We ran HSE06 ΔSCF on r2SCAN geometries on an In atom (neighbours O at 2.09, 2.09, 2.15, 2.17 and 2.23 Å; nearest metal Ga at 3.20 Å; 2.42 Å from the defect) at interstitial H (charge +1; as a hydroxyl; nearest metals In at 2.4 Å, In at 2.6 Å, Ga at 2.9 Å, In at 3.0 Å and Ga at 3.1 Å) in amorphous-phase InGaZnO4 (remark: not checked against measurements; a learned potential made the glass; without the cell's charged background, about 0.2 eV higher per unit of positive charge) and found that its ΔBE(In 3d) relative to the In mean in the defect-free film is 0.48 eV.